DFT results

[DFT-r2SCAN] VCr₂Pt₈ (space group Immm), (001) facet, 17.3 Å film: work function = 4.94 eV
[DFT-PBEsol] CaY₈ (space group I4/mmm), (110) facet, 7.5 Å film: work function = 2.91 eV
[DFT-PBEsol] YRhAu2 (space group I4/mmm), (100) surface, 8.0 Å film: work function = 4.01 eV
[DFT-r2SCAN] VCu2 (space group P6/mmm), (10-10) surface, 14.3 Å film: work function = 5.10 eV
[DFT-r2SCAN] KNaSmTaO5 (space group P4/nmm), (100) surface, 11.3 Å film (remark: doubtful: the cells may differ in a second way, such as a distortion that only some of them made, so their differences needn't come from the stated change): work function = 2.98 eV
[DFT (LDA)] PdAuAl₄ (space group P4/mmm), (101) facet, 6.9 Å film: work function = 4.48 eV
[v2-sregTM] Ca2AgIn (space group Fm-3m), (110) surface, 10.5 Å film: work function = 3.23 eV
[DFT-HSE06] NbMoSe₄, neutral vacant molybdenum site in a sheet, 36-atom cell: work function = 5.68 eV